{"formula": "ordered AuGa0.5Al1.5", "sg": "P-4m2", "xc": "DFT-r2SCAN", "plasma frequency [eV]": 7.54, "rms Fermi velocity [×10⁵ m/s]": 11.8, "resistivity times mean free path [×10⁻¹⁶ Ω m²]": 10.8, "lowest plasma frequency [eV]": 7.22, "highest plasma frequency [eV]": 7.70, "resistivity times mean free path along best axis [×10⁻¹⁶ Ω m²]": 10.3}
{"formula": "CoPt2Te6", "sg": "P-31m", "xc": "r2SCAN+rVV10", "plasma frequency [eV]": 3.75, "rms Fermi velocity [×10⁵ m/s]": 8.46, "resistivity times mean free path [×10⁻¹⁶ Ω m²]": 31.5, "lowest plasma frequency [eV]": 3.07, "highest plasma frequency [eV]": 4.05, "resistivity times mean free path along best axis [×10⁻¹⁶ Ω m²]": 27.3}
{"formula": "Ba4Sr3", "sg": "I4/mmm", "xc": "DFT-r2SCAN", "plasma frequency [eV]": 1.56, "rms Fermi velocity [×10⁵ m/s]": 3.12, "resistivity times mean free path [×10⁻¹⁶ Ω m²]": 68.9, "lowest plasma frequency [eV]": 1.43, "highest plasma frequency [eV]": 1.80, "resistivity times mean free path along best axis [×10⁻¹⁶ Ω m²]": 55.4}
{"formula": "La3Mg2Ni4", "sg": "C2/m", "xc": "DFT-r2SCAN", "plasma frequency [eV]": 2.42, "rms Fermi velocity [×10⁵ m/s]": 3.03, "resistivity times mean free path [×10⁻¹⁶ Ω m²]": 27.6, "lowest plasma frequency [eV]": 1.87, "highest plasma frequency [eV]": 2.73, "resistivity times mean free path along best axis [×10⁻¹⁶ Ω m²]": 22.7}
{"formula": "BaAu2Ga3", "sg": "P6/mmm", "xc": "DFT-r2SCAN", "plasma frequency [eV]": 6.15, "rms Fermi velocity [×10⁵ m/s]": 9.24, "resistivity times mean free path [×10⁻¹⁶ Ω m²]": 12.5, "lowest plasma frequency [eV]": 5.93, "highest plasma frequency [eV]": 6.57, "resistivity times mean free path along best axis [×10⁻¹⁶ Ω m²]": 11.8}
{"formula": "Cu4Ag", "sg": "P4/nmm", "xc": "DFT-r2SCAN", "plasma frequency [eV]": 8.53, "rms Fermi velocity [×10⁵ m/s]": 11.1, "resistivity times mean free path [×10⁻¹⁶ Ω m²]": 7.73, "lowest plasma frequency [eV]": 8.16, "highest plasma frequency [eV]": 8.70, "resistivity times mean free path along best axis [×10⁻¹⁶ Ω m²]": 7.23}
{"formula": "Pt3AgGa2", "sg": "P4/mmm", "xc": "DFT-r2SCAN", "plasma frequency [eV]": 6.55, "rms Fermi velocity [×10⁵ m/s]": 8.79, "resistivity times mean free path [×10⁻¹⁶ Ω m²]": 11.8, "lowest plasma frequency [eV]": 6.00, "highest plasma frequency [eV]": 7.54, "resistivity times mean free path along best axis [×10⁻¹⁶ Ω m²]": 9.41}
{"formula": "SrGaSb", "sg": "Pnma", "xc": "r2SCAN+rVV10", "plasma frequency [eV]": 0.97, "rms Fermi velocity [×10⁵ m/s]": 4.55, "resistivity times mean free path [×10⁻¹⁶ Ω m²]": 260, "lowest plasma frequency [eV]": 0.62, "highest plasma frequency [eV]": 1.37, "resistivity times mean free path along best axis [×10⁻¹⁶ Ω m²]": 142}
{"formula": "Au8GaSi2", "sg": "C2/m", "xc": "DFT-r2SCAN", "plasma frequency [eV]": 4.69, "rms Fermi velocity [×10⁵ m/s]": 7.75, "resistivity times mean free path [×10⁻¹⁶ Ω m²]": 18.4, "lowest plasma frequency [eV]": 4.04, "highest plasma frequency [eV]": 5.26, "resistivity times mean free path along best axis [×10⁻¹⁶ Ω m²]": 14.7}
{"formula": "ordered Hf0.5Zr2.5N2", "sg": "C2/m", "xc": "DFT-r2SCAN", "plasma frequency [eV]": 3.33, "rms Fermi velocity [×10⁵ m/s]": 3.60, "resistivity times mean free path [×10⁻¹⁶ Ω m²]": 17.3, "lowest plasma frequency [eV]": 2.43, "highest plasma frequency [eV]": 4.17, "resistivity times mean free path along best axis [×10⁻¹⁶ Ω m²]": 11.2}
{"formula": "Nb3Ru3Pd2", "sg": "Pmmm", "xc": "DFT-r2SCAN", "plasma frequency [eV]": 5.12, "rms Fermi velocity [×10⁵ m/s]": 4.48, "resistivity times mean free path [×10⁻¹⁶ Ω m²]": 9.06, "lowest plasma frequency [eV]": 4.39, "highest plasma frequency [eV]": 5.52, "resistivity times mean free path along best axis [×10⁻¹⁶ Ω m²]": 8.08}
{"formula": "Sc5BeAl4", "sg": "P4/mmm", "xc": "DFT-r2SCAN", "plasma frequency [eV]": 3.15, "rms Fermi velocity [×10⁵ m/s]": 4.35, "resistivity times mean free path [×10⁻¹⁶ Ω m²]": 23.3, "lowest plasma frequency [eV]": 2.46, "highest plasma frequency [eV]": 3.44, "resistivity times mean free path along best axis [×10⁻¹⁶ Ω m²]": 20.7}